Computed values

* Ge9Pb in I-4m2: r2SCAN+rVV10 cell volume per atom 24.2 Å³/atom
* Cs3RbTe2 in P-4m2, +0.75% biaxial strain parallel to (001): HSE06 hybrid DFT cell volume per atom 58.6 Å³/atom